Simulation summary

## tetragonal Mn3Pt2 (space group I4/mmm, No. 139)
GGA-PBE results
formation energy: -0.3 eV/atom